First-principles data

HSE06-D3//r²SCAN+rVV10 gives 2,2,6,6-tetramethyl-3,5-heptanedione (enol) adsorbed on amorphous SiO2 with 4.1 F per nm² (coverage 0.69 per nm², intact) (remark: not checked against measurements; one small patch, and a learned potential made the glass; the surface is metastable, as it has a lower form) an adsorption energy, defined as E(adsorbate/surface) − E(surface) − E(free adsorbate) of -0.87 eV.